First-principles data

* AlGaMgO4 [No. 91]: r2SCAN meta-GGA (remark: signs depend on the cell's orientation) piezoelectric matrix element d14 (strain-charge form) 0.0 pC/N
* CoNa2GeO4 [No. 7]: r2SCAN+U and HSE06 (remark: signs depend on the cell's orientation) piezoelectric matrix element d11 (strain-charge form) 18.0 pC/N, piezoelectric matrix element d12 (strain-charge form) 0.9 pC/N, piezoelectric matrix element d13 (strain-charge form) -14.6 pC/N, piezoelectric matrix element d15 (strain-charge form) -2.4 pC/N, piezoelectric matrix element d24 (strain-charge form) 2.6 pC/N, piezoelectric matrix element d26 (strain-charge form) -15.5 pC/N
* Cd2HgMgS4 [No. 121]: r2SCAN+rVV10 and r2SCAN (remark: signs depend on the cell's orientation) piezoelectric matrix element d14 (strain-charge form) 16.0 pC/N, piezoelectric matrix element d36 (strain-charge form) 16.3 pC/N
* IrCaNaH6 [No. 216]: r2SCAN meta-GGA (remark: signs depend on the cell's orientation) piezoelectric matrix element d14 (strain-charge form) 2.0 pC/N
* ZrGeTeSe3 [No. 36]: r2SCAN+rVV10 and r2SCAN (remark: signs depend on the cell's orientation) piezoelectric matrix element d15 (strain-charge form) 1.2 pC/N, piezoelectric matrix element d24 (strain-charge form) 5.9 pC/N, piezoelectric matrix element d31 (strain-charge form) -3.3 pC/N, piezoelectric matrix element d32 (strain-charge form) 6.9 pC/N, piezoelectric matrix element d33 (strain-charge form) 0.2 pC/N
* NiAg2GeS4 [No. 1]: r2SCAN and PBEsol+U (remark: signs depend on the cell's orientation) piezoelectric matrix element d31 (strain-charge form) 1.2 pC/N, piezoelectric matrix element d32 (strain-charge form) 1.3 pC/N, piezoelectric matrix element d33 (strain-charge form) -2.8 pC/N, piezoelectric matrix element d34 (strain-charge form) 0.9 pC/N, piezoelectric matrix element d35 (strain-charge form) -0.3 pC/N, piezoelectric matrix element d36 (strain-charge form) 1.4 pC/N
* Ag2BaGeTeS3 [No. 1]: r2SCAN+rVV10 and r2SCAN (remark: signs depend on the cell's orientation) piezoelectric matrix element d11 (strain-charge form) -12.9 pC/N, piezoelectric matrix element d12 (strain-charge form) 9.4 pC/N, piezoelectric matrix element d13 (strain-charge form) -7.5 pC/N, piezoelectric matrix element d14 (strain-charge form) 2.1 pC/N, piezoelectric matrix element d15 (strain-charge form) 11.5 pC/N, piezoelectric matrix element d16 (strain-charge form) 6.0 pC/N
* MoO2Cl2·H2O [No. 31]: r2SCAN+rVV10 and r2SCAN (remark: signs depend on the cell's orientation) piezoelectric matrix element d15 (strain-charge form) 21.4 pC/N, piezoelectric matrix element d24 (strain-charge form) 15.9 pC/N, piezoelectric matrix element d31 (strain-charge form) -3.0 pC/N, piezoelectric matrix element d32 (strain-charge form) -4.5 pC/N, piezoelectric matrix element d33 (strain-charge form) 15.6 pC/N